Computed values

MgZnSe2 (Pmc21), interstitial H, in the growth that favours it most
functional: r2SCAN+rVV10 with HSE06 band edges
formation energy with Fermi level in mid gap: 1.95 eV